Computed values

the study of doping limits (r2SCAN+rVV10, against HSE06's band edges) gives MgTe4Zn3 (space group I-42m, No. 121) an n-type doping limit (E_CBM − EF) of 0.45 eV, a VBM-referenced Fermi energy at the hole-doping limit of -0.25 eV and a larger of the n-type and p-type doping limits of 0.45 eV.
the study of doping limits (r2SCAN, against HSE06's band edges) predicts that S3SnZr (space group Pnma, No. 62) has an n-type doping limit (E_CBM − EF) of -0.108 eV and a VBM-referenced Fermi energy at the hole-doping limit of 0.21 eV.
the study of doping limits (r2SCAN, against HSE06's band edges) gives PbThV2O8 (space group I-4m2) an n-type doping limit (E_CBM − EF) of 0.70 eV and a VBM-referenced Fermi energy at the hole-doping limit of 1.59 eV.
the study of doping limits (r2SCAN+rVV10, against HSE06's band edges) gives AgGaIn4Se8 (space group P-42m, No. 111) an n-type doping limit (E_CBM − EF) of 0.10 eV and a VBM-referenced Fermi energy at the hole-doping limit of 0.56 eV.
the study of doping limits (r2SCAN+rVV10, against HSE06's band edges) predicts that CsNdTe3Zn (space group Cmcm, No. 63) has an n-type doping limit (E_CBM − EF) of 0.24 eV, a VBM-referenced Fermi energy at the hole-doping limit of -0.13 eV and a larger of the n-type and p-type doping limits of 0.24 eV.
the study of doping limits (r2SCAN, against HSE06's band edges) predicts that As4CdSi2Zn (space group I-4, No. 82) has an n-type doping limit (E_CBM − EF) of 0.40 eV, a VBM-referenced Fermi energy at the hole-doping limit of -0.09 eV and a doping limit (lesser of n-type and p-type) of -0.09 eV.
the study of doping limits (r2SCAN+rVV10, against HSE06's band edges) gives CdGeSbAs (space group Cc) an n-type doping limit (E_CBM − EF) of -0.38 eV, a VBM-referenced Fermi energy at the hole-doping limit of -0.36 eV and a doping limit (lesser of n-type and p-type) of -0.38 eV.
the study of doping limits (r2SCAN, against HSE06's band edges) gives Ba3Cl2Ho2O5 (space group I4/mmm, No. 139) an n-type doping limit (E_CBM − EF) of 0.69 eV and a VBM-referenced Fermi energy at the hole-doping limit of 1.04 eV.
the study of doping limits (r2SCAN+rVV10, against HSE06's band edges) predicts that GaIn2P3 (space group I-4m2, No. 119) has an n-type doping limit (E_CBM − EF) of -0.46 eV and a VBM-referenced Fermi energy at the hole-doping limit of -0.57 eV.
the study of doping limits (r2SCAN+rVV10, against HSE06's band edges) gives Ca(N3)2 (calcium diazide) (space group Fddd, No. 70) an n-type doping limit (E_CBM − EF) of -0.07 eV and a VBM-referenced Fermi energy at the hole-doping limit of 2.75 eV.
the study of doping limits (r2SCAN+rVV10, against HSE06's band edges) predicts that KMgP (space group P4/nmm, No. 129) has an n-type doping limit (E_CBM − EF) of 0.00 eV, a VBM-referenced Fermi energy at the hole-doping limit of -0.34 eV and a doping limit (lesser of n-type and p-type) of -0.34 eV.
the study of doping limits (r2SCAN, against HSE06's band edges) predicts that LaTmO3 (space group Pnma) has an n-type doping limit (E_CBM − EF) of 1.04 eV and a VBM-referenced Fermi energy at the hole-doping limit of 0.80 eV.